compound, space group, case, method, remark, result
elemental silicon (Si), -, "substitutional Ge, neutral", r2SCAN, -, distance from Ge to Si (the 4 nearest Si) 2.39 Å; stretching force constant between Ge and Si (the 4 nearest Si) 7.6 eV/Å²
H interstitial near the m-HfO2(001)/a-SiO2 interface, -, "5.6 Å into the monoclinic HfO2 from interface 2, bonded to 1 O at charge +1, bonded to 3 Hf at charge -1", r2SCAN, "one site in one model; the H stays a proton, with its electrons on the stack's own atoms; its depth differs with its charge; the same calculation in HSE06 missed its lab check", effective correlation energy U (charge 0) -2.73 eV
cubic Al3Lu, Pm-3m, Lu vacancy, RPBE, the same calculation in r2SCAN missed its lab check on diffusion in compounds; a lower path may exist, "migration barrier 3.22 eV; activation energy of diffusion, formation plus migration (stoichiometric crystal at 300 °C) 4.32 eV"
gas-phase dissociative ionization e⁻ + 4-MeC6H4NH2 → C7H7⁺ (SMILES Cc1cc[c]cc1) + NH2 + 2 e⁻, -, parent molecule: 4-methylaniline, B2GP-PLYP-D3(BJ)//ωB97X-D3(BJ), this method's mean absolute error is over its lab check's limit, thermochemical threshold energy at 0 K 12.46 eV
amorphous form of InGaZnO4, -, "O atom (bonded to 1 In and 2 Ga; 2.57 Å from the defect) at interstitial H (charge -1; as H on metal; nearest metals Zn at 1.7 Å, Ga at 1.9 Å, In at 3.0 Å, In at 3.3 Å and Zn at 3.4 Å)", r2SCAN, "not checked against measurements; a learned potential made the glass; usually not the lowest form at this charge; without the cell's charged background, about 0.2 eV higher per unit of positive charge; with the core hole its sign may differ", initial-state O 1s binding-energy shift (relative to its element's mean in the defect-free film) -0.07 eV; initial-state O 1s binding-energy shift (relative to the same atom without the defect) -0.36 eV
amorphous oxide with a metal composition of In:Ga:Zn = 1:3:6, -, "O atom (neighbours Zn at 1.86 Å (which has 3 O), Zn at 2.00 Å (4 O), Zn at 2.03 Å (4 O), In at 2.17 Å (5 O); 2.91 Å from the defect) at an O vacancy holding one H (charge +1; as H on metal; the missing O was bonded to 1 In and 2 Zn; nearest metals Zn at 1.9 Å, In at 2.1 Å, Zn at 2.4 Å, Zn at 3.0 Å and Zn at 3.0 Å)", r²SCAN ΔSCF, "not checked against measurements; a learned potential made the glass; without the cell's charged background, about 0.2 eV higher per unit of positive charge", core-level O 1s binding-energy shift (relative to its element's mean in the defect-free film) 0.60 eV
amorphous SiO2 with 4.1 OH per nm², -, "MoO2Br2 adsorbed on a full inhibitor layer of acetic acid (bound by AcOH + OH* → C2H3O2* + H2O; 3.4 per nm²), less one molecule per cell,, 1.45 nm² cell", r²SCAN+rVV10, not checked against measurements; one patch of a glass that a learned potential made; the slab has a lower form, molecular adsorption energy (negative if bound) -0.84 eV
Ti_ad on Si/Ti-terminated TiSi(001) (FeB prototype), -, "ideal cut, lowest-energy termination", RPBE + transition-state theory with r²SCAN vibrations, the same calculation in r2SCAN missed its lab check on pure metals' adatoms; its lowest form is Ti on Si's site plus Si adatom; uses lower magnetic states in which it wasn't relaxed; this ideal face wouldn't be stable in equilibrium, "log10 of the defect's own diffusion coefficient in cm²/s at 300 °C (along [010]) -7.4; log10 of the surface mass-transport diffusivity δD in cm³/s at 100 °C (along [010], stoichiometric crystal) -36.6; log10 of the surface mass-transport diffusivity δD in cm³/s at 300 °C (along [010], stoichiometric crystal) -27.5; log10 of the surface mass-transport diffusivity δD in cm³/s at 400 °C (along [010], stoichiometric crystal) -24.9"